DFT results

PtGeO₄ in P2/m, No. 10
functional: DFT-r2SCAN
elastic constant (C46): 68.2 GPa